Compound, Case, Theory, Length of the new Hf-N bond in the product [Å]
"beta-Si3N4 (0001) surface, 6.0 NH2/nm² + 6.0 NH/nm²", "reaction N-Hf(NMe2)3* + N2H4 → N-Hf(NMe2)2(NHNH2)* + HNMe2 (co-reactant's ligand exchange; following N-H* + Hf(NMe2)4 → N-Hf(NMe2)3* + HNMe2; the grafted Hf is bonded to one NH and one NH2 of the surface), surface cell area 1.50 nm²", r²SCAN+rVV10, 2.14